{"formula": "rhombohedral BiSb3Sn4O14", "sg": "R-3m, no. 166", "xc": "BLYP", "remark": "doubtful: it includes the strain energy of another functional's geometry", "formation energy [eV per atom]": -1.3}
{"formula": "hexagonal TiWN2", "sg": "P-6m2, no. 187", "case": "manganese substitutional on tungsten (MnW), 1 in 9", "xc": "DFT (PBEsol)", "substitution energy [eV]": 1.1}
{"formula": "trigonal NbWS2Se2", "sg": "P3m1, no. 156", "case": "tantalum substitutional on tungsten (TaW), 1 in 4", "xc": "DFT-LDA", "remark": "doubtful", "density of states within about 0.4 eV of the Fermi level [states/eV per atom]": 0.500}
{"formula": "monoclinic Sc2AlIn3N6", "sg": "Cm, no. 8", "xc": "rev-vdW-DF2", "electron effective mass [electron masses]": 0.20}